DFT results

(1 0 0) LaMg₂Ni surface [Cmcm, No. 63], spin-restricted by r²SCAN+rVV10 => surface energy 1.11 J m⁻²
(1 0 1̄) As₂Cl surface [C2/m, No. 12] by r²SCAN+rVV10 => surface energy 0.15 J m⁻²
CoNi [P-6m2], (20-21) surface by r²SCAN => surface energy 2.52 J m⁻²
(1 1̄ 0) Na₂HfSi₂O₇ surface [P1̄, No. 2] by r²SCAN => surface energy 0.92 J m⁻²
(0 0 1) Zr₂Zn surface [I4/mmm, No. 139] by r²SCAN => surface energy 1.61 J m⁻²
(1 5 1) LiNi₃AlO₅ surface [C2/m, No. 12] by r²SCAN => surface energy 1.06 J m⁻²
(1 0 1) CuZn₂AlS₄ surface [I4̄2m, No. 121] by r²SCAN => surface energy 0.64 J m⁻²
L10 MnIr [P4/mmm], (110) surface by r²SCAN => surface energy 2.80 J m⁻²
(2 1 0) TiGeF₆ surface [Fm3̄m, No. 225] by r²SCAN => surface energy 0.01 J m⁻²
(112̄6) Sc₃MgCo₈ surface [R3m, No. 160] by r²SCAN => surface energy 2.05 J m⁻²
(2 0 1̄) Li₃CaGa₂ surface [C2/m, No. 12] by r²SCAN => surface energy 0.61 J m⁻²
(0 0 1) Ti₂Pd₂Au surface [Cmcm, No. 63] by r²SCAN => surface energy 1.65 J m⁻²
(0 1 0) Ti₂CuSi₄ surface [Cmcm, No. 63] by r²SCAN => surface energy 1.79 J m⁻²
(0 1 0) RaSbO₂Br surface [Cmcm, No. 63] by r²SCAN+rVV10 => surface energy 0.47 J m⁻²
(0 1 0) YTaN₂ surface [Pnma, No. 62] by r²SCAN => surface energy 2.13 J m⁻²
NiSi2 [Fm-3m], (311) surface, no spin by r²SCAN => surface energy 1.39 J m⁻²
(1 0 3) ScNi₂Si₂ surface [I4/mmm, No. 139], spin-restricted by r²SCAN => surface energy 1.63 J m⁻²
(1 0 1) NaAlS₂ surface [I4̄2d, No. 122] by r²SCAN+rVV10 => surface energy 0.67 J m⁻²
FeSbO4 [I41md], (110) surface by r²SCAN => surface energy 1.26 J m⁻²
(1 0 0) MnFe₇ surface [Im3̄m, No. 229] by r²SCAN => surface energy 2.08 J m⁻²
(101̄1) Fe₃NiP₂ surface [P6̄2m, No. 189] by r²SCAN => surface energy 1.54 J m⁻²
BaVO3 [Pm-3m], (211) surface by r²SCAN => surface energy 0.52 J m⁻²
ScNiSi3 [Cmmm], (111) surface, no spin by r²SCAN => surface energy 1.57 J m⁻²
As4Se4 [P21/c], (11-1) surface by r²SCAN+rVV10 => surface energy 0.18 J m⁻²
(1 1 1) Cs₂P₃ surface [Fmmm, No. 69] by r²SCAN => surface energy 0.14 J m⁻²
(2 0 1) Na₂Ti₂O₅ surface [C2/m, No. 12] by r²SCAN => surface energy 0.59 J m⁻²
(303̄1) CsMgI₃ surface [P6₃/mmc, No. 194] by r²SCAN+rVV10 => surface energy 0.19 J m⁻²
(3 3 1) cubic GaN surface by r²SCAN (remark: may be polar) => surface energy 2.64 J m⁻²
(1 1 0) Lu₃Os₄Si₁₃ surface [Pm3̄n, No. 223] by r²SCAN => surface energy 1.45 J m⁻²
(2 0 1) FeAl₆ surface [Cmcm, No. 63], spin-restricted by r²SCAN => surface energy 1.35 J m⁻²
Rb3AsS3 [P213], (201) surface by r²SCAN (remark: perhaps lowered by a distortion) => surface energy 0.25 J m⁻²
(101̄4) CoF₃ surface [R3̄c, No. 167] by r²SCAN => surface energy 0.52 J m⁻²